We ran HSE06 + one-dimensional multiphonon theory on an Ag_In center in bixbyite In2O3 (on the In site with 6 O neighbours at a mean 2.18 Å, net spin 0 μB at charge +2 and 1 μB at charge +1) (remark: a lower electronic state was found; the host also self-traps holes; the repulsion is overstated; such values missed their lab check badly, and real capture can be far faster) and found that its direct multiphonon hole capture cross-section at room temperature, charge state +1 is 6.9e-22 cm², its direct multiphonon hole capture cross-section at 150 K, charge state +1 is 1.1e-23 cm², its direct multiphonon hole capture cross-section at 450 K, charge state +1 is 5e-21 cm², its direct multiphonon rate coefficient for hole capture at room temperature into the defect with initial charge q = +1 is 3.6e-15 cm³/s and its Ea of the hole-capture cross-section σp(T) around 300 K (initial charge state q = +1) is 0.14 eV.
When a Sn_Zr center in m-ZrO2 (net spin 0 μB at charge 0 and 1 μB at charge -1) is calculated with DD-r²SCAN + one-dimensional multiphonon theory with HSE06 coupling (remark: one charge is never the lowest (negative U); from an extrapolated curve; near or past the s-wave limit, so it only shows fast capture; such values missed their lab check badly, and real capture can be far faster), the direct nonradiative multiphonon electron capture cross section at room temperature, initial charge state 0 is 1.4e-13 cm².
When the Hf_In–O_i complex in ZnGaInO4 in P2/m (with its cations ordered, on the In site with 6 O neighbours at a mean 2.19 Å, net spin 1 μB at charge +2 and 0 μB at charge +1) is calculated with HISS + one-dimensional multiphonon theory with HSE06 coupling (remark: other routes probably dominate; such values missed their lab check badly, and real capture can be far faster), the direct nonradiative multiphonon electron capture cross section at room temperature, initial charge state +2 is 2.7e-21 cm².
We ran r²SCAN + one-dimensional multiphonon theory with HSE06 coupling on Pt on Si's site in 3C-SiC in F-43m (net spin 0 μB at charge +2 and 1 μB at charge +1) (remark: the same atoms are lower as another defect; the carrier changes its orbital on the way; such values missed their lab check badly, and real capture can be far faster) and found that its direct multiphonon hole capture cross-section at room temperature, charge state +1 is 2.1e-18 cm².